Computed values

CdSnO2 in P21/m, (110) surface, 8.3 Å film | BEEF-vdW (remark: doubtful: it includes the strain energy of another functional's geometry) | surface energy γ: 0.25 J m⁻²
hexagonal Sc$_4$ZnC$_2$Bi(11$\bar{2}$0) in P$\bar{6}$m2, #187, t$_{film}$ = 8.4 Å | r²SCAN+rVV10 (remark: doubtful: it includes the strain energy of another functional's geometry) | surface energy γ: 1.41 J m⁻²
rhombohedral Pd$_4$Ag(10$\bar{1}$1) in R$\bar{3}$m, #166, t$_{film}$ = 9.5 Å | DFT (r2SCAN) | surface energy γ: 1.65 J m⁻²
tetragonal SrNiGe$_3$(100) in I4mm, #107, t$_{film}$ = 6.5 Å | rev-vdW-DF2 (remark: doubtful: it includes the strain energy of another functional's geometry) | surface energy γ: 0.94 J m⁻²